tetragonal Au₆InY₂(1 1 4) slab (space group No. 139) | DFT (r2SCAN) | surface energy: 0.90 J/m²
monoclinic Bi₃In₄(1 0 -4) slab (space group No. 11) | r2SCAN+rVV10 | surface energy: 0.51 J/m²